First-principles data

Within HSE06, P replacing Si at the interface between Si(110) and SiO2, abrupt interface structure (at a coverage of 1.59 × 10¹⁴ atoms cm⁻²) (remark: a nearly equal site gives another shift; an idealized interface; this method failed its lab check) is found to have a segregation energy from bulk Si of 0.00 eV. Pmmn Ag3Sn(100) on C2/m Ni3Sn4(100) was studied in r²SCAN+rVV10, where its shortest interfacial contact distance equals 2.48 Å. Within r²SCAN+rVV10, P-6m2 TaN(11-20) on R-3m B(10-11) (remark: this method failed a lab check: work of separation) is found to have an ideal work of separation of 4.00 J/m2. tetragonal nickel fluoride (110)/B3 aluminum antimonide (110) was studied in r²SCAN+rVV10 with HSE06 band edges, where its valence band offset Ev(NiF2) − Ev(AlSb) equals -3.74 eV and its conduction band offset Ec(NiF2) − Ec(AlSb) equals 0.69 eV.